{"formula": "amorphous InGaZnO4 (cooled at 270 K/ps)", "case": "O atom (bonded to 1 In and 2 Ga; to 2 In and 1 Ga without the defect; 3.05 Å from the defect) at interstitial H (charge -1; as H on metal; nearest metals In at 1.8 Å, Zn at 2.1 Å, In at 2.8 Å, Ga at 3.1 Å and Zn at 3.3 Å)", "xc": "LAK on r2SCAN geometries", "remark": "such values missed their lab check; a learned potential made the glass; usually not the lowest form at this charge; includes a lasting rearrangement of the glass", "nuclear quadrupole coupling constant C_Q of ¹⁷O [MHz]": 4.77}